DFT results

We ran r2SCAN on a Ga atom (with a share of the trapped electrons; neighbours O at 1.81, 1.93 and 1.99 Å; nearest metal Ga at 2.59 Å; 1.4 Å from the defect) at an O vacancy (charge 0; the missing O was bonded to 2 Ga and 2 Zn; nearest metals Ga at 1.4 Å, Ga at 1.6 Å, Zn at 2.1 Å, Zn at 2.6 Å and Ga at 3.4 Å) in amorphous ternary oxide containing gallium and zinc in a mole ratio of 2 to 1 (remark: a learned potential made the glass) and found that its gain of s electrons in the atom's sphere (relative to the same atom without the defect) is 0.09.
We ran PBE0-D3(BJ) on gaseous Ba(OMe)2 and found that its dipole moment is 5.20 D, its HOMO energy is -6.11 eV, its calculated HOMO-LUMO gap is 5.01 eV, its zero-point energy is 209.4 kJ/mol, its standard entropy at 298 K is 418 J/(mol K) and its harmonic wavenumber of the strongest infrared band is 1153 cm-1.
When the gas-phase H-loss channel CHFCl₂⁻ → CFCl₂⁻ + H (parent anion made up of loosely bound fragments) is calculated with ωB97M-V//ωB97X-D3(BJ) (remark: not checked against measurements), the dissociation energy at 0 K is 2.76 eV.
When the reaction benzotriazole → C6H4N3* + H* (by N-H scission, opening one of the surface's Si-O bonds) on a-SiO₂ slab with 4.1 surface OH per nm² (simulation cell cross-section 1.45 nm²) is calculated with r2SCAN+rVV10 (remark: one patch of a glass that a learned potential made; the slab has a lower form), the H-O distance at the transition state (a bond that the reaction forms) is 1.32 Å, the N-Si distance at the transition state (a bond that the reaction forms) is 1.92 Å, the N-H distance at the transition state (a bond that the reaction breaks) is 1.17 Å, the O-Si distance at the transition state (a bond that the reaction breaks) is 2.11 Å and the lower bound on the transition state's imaginary frequency is 605 cm-1.
We ran PBEsol on the hcp Ti(0001) / Al-terminated θ-CuAl2(110) junction (lowest layer listed first, 3 and 1 surface cells matched, strain within 3%, close-packed rows parallel) (remark: the same calculation in r2SCAN missed its lab check; an idealized interface) and found that its work of adhesion (between the lower Ti and the upper CuAl2) is 3.62 J/m².
We ran r2SCAN+rVV10 on the reaction Mo(NMe2)4 → C8H23MoN4* + H* (by C-H scission, on the surface's metal atoms; Mo(NMe2)4 = tetrakis(dimethylamido)molybdenum) at a full inhibitor layer of aniline (bound by aniline → C6H6N* + ½ H2; 4.5 per nm²) on bare TiN(100) (1.78 nm² cell) (remark: not checked against measurements; from a constrained structure, not a true saddle; the inhibitors move aside, over an unknown barrier) and found that its transition-state energy (relative to the separated reactants) is 3.65 eV and its shift of the transition-state energy by the inhibitor (inhibited less uninhibited surface, each at its best site) is 6.61 eV.
When the reaction Al(N(CH3)2)(Me-amd)* → Al(N(CH3)2)* + Me-amd* on Al-terminated θ-CuAl2(001) (Me-amd: N,N'-dimethylacetamidinate) is calculated with optB88-vdW//rev-vdW-DF2 (remark: the same calculation in rev-vdW-DF2 missed its lab check), the activation barrier from the adsorbed reactant is 0.73 eV.
We ran PBEsol on rescaled r2SCAN geometries on H at a vacancy trap on the V sublattice of VSi₂ in No. 180 (H with 1 V and 2 Si neighbors, including V vacancy formation, chemical potentials from gaseous H₂ for H and the pure element for V) (remark: not checked against measurements) and found that its solution energy (without zero-point energy) is 3.49 eV and its solution energy (with zero-point energy from r2SCAN) is 3.55 eV.